Crystal  Symmetry  System  Method  Result  measured
triclinic Sr8CrNb15O48  P1  -  r2SCAN  bulk modulus B 117 GPa  -
corundum-type Mg4Ta2O9  P-3c1  -  r2SCAN+rVV10  ρ 6.27 g/cm³; decomposition energy (negative if stable) -24 meV atom⁻¹; E_coh 6.43 eV per atom  -
W24AsN47  P1  -  r2SCANh  formation energy from the elements -0.22 eV per atom  -
rhombohedral Rb2ScInSe4  R-3m  -  r2SCAN  ρ 4.75 g/cm³; decomposition energy (negative if stable) 51 meV atom⁻¹; E_coh 3.69 eV per atom  -
(010) monoclinic V3O surface  C2/m  -  r2SCAN  vacuum work function 3.99 eV  -
monoclinic Ca2O(O2)  P2/c  -  the study of doping limits (r2SCAN+rVV10, against HSE06's band edges)  p-type dopability limit above the valence band edge -0.33 eV  -
tetragonal YBiO4  I41/a  -  r2SCAN  formation energy from the elements -2.20 eV per atom  -
Ga3AlN4  Cmc21  -  HSE06  computed band gap Eg 3.80 eV  Al0.25Ga0.75N (alloy, amorphous): optical gap 4.1 eV (film, from transmission cutoff near 300 nm, UV-visible transmission)
monoclinic HgPt4Te3  Pm  -  r2SCAN-L  ρ 11.88 g/cm³; electronic DOS g(EF) 0.49 per eV per atom  -
MnIn11W12O48  Cmmm  -  r2SCAN+U  G-modulus 88 GPa; Young's modulus of elasticity 231 GPa  -
cubic Mg24Zn7TiS32  Pm-3m  interstitial H atom (H_{i})  PBEsol  Eb of one added H atom -0.69 eV; ΔV on adding one H atom 12.9 Å³; total magnetic moment of the cell with one extra H atom relative to the pristine cell 0.00 μB  -
orthorhombic Ti4W6O25  Cmmm  -  r2SCAN+U  formation energy from the elements -2.56 eV per atom  -
tetragonal SrPd5Si  P4/mmm  -  r2SCAN  atomic volume 17.1 Å³/atom  -
tetragonal Ta2WSb  P4/nmm  -  r2SCAN  atomic volume 20.0 Å³/atom  -
tetragonal ordered Mg0.5Zn0.5Te0.75Se0.25  P-4m2  -  r2SCAN  G-modulus 20 GPa; Young's modulus of elasticity 52 GPa  -
hexagonal HfZr2WC4  P63/mmc  -  r2SCAN  bulk modulus B 273 GPa  -
orthorhombic La3Ni2Si2  Immm  -  r2SCAN  ρ 6.06 g/cm³; decomposition energy (negative if stable) 48 meV atom⁻¹; E_coh 4.98 eV per atom; electronic DOS g(EF) 0.79 per eV per atom  -
(11-22) hexagonal Zr5Ge3O surface  P63/mcm  -  PBEsol  surface energy σ 1.82 J m-2  -
monoclinic ZnGeO3  C2/c  neutral O vacancy (V_{O})  r2SCAN  change in total supercell magnetisation on introducing a vacancy 0.00 μB  -
Ni8Ge8Te7SeO48  P312  -  r2SCAN+U  bulk modulus B 160 GPa  -
tetragonal SrCu2SiS4  I-42m  -  r2SCAN+rVV10  ρ 3.97 g/cm³; decomposition energy (negative if stable) 31 meV atom⁻¹; E_coh 4.46 eV per atom  SrCu2SiS4 (trigonal): density 3.825 g/cm³ (from X-ray cell)
hexagonal Ti5Ge4  P63/mcm  compare: structure  BEEF-vdW  formation energy calculated with the BEEF-vdW functional -0.634 eV per atom; σ(ΔEf) over the BEEF-vdW ensemble 0.134 eV per atom; BEEF-vdW error estimate for the energy above the trial's reported lower-lying structure 15 meV atom⁻¹; percentage of ensemble members favoring it over the trial's reported lower-energy structure 31 %  -
(001) monoclinic Ca2BeZn3P4 surface  C2/m  -  the study of adsorption in HSE06 (starting from r2SCAN's structures)  HSE06 adsorption energy of CO -0.59 eV  -
rhombohedral Rb3YTeO6  R-3c  -  r2SCAN  G-modulus 27 GPa; Young's modulus of elasticity 69 GPa  -